Calculated properties

Within GGA-PBEsol, chromium substituting for aluminum (Cr_Al) in wurtzite AlN [P6_3mc] (charge -1, 4 unpaired electrons) is found to have a shortest Cr–N interatomic distance of 2.00 Å and a chromium–nitrogen separation for the 2nd through 4th closest neighboring nitrogen atoms of 2.03 Å.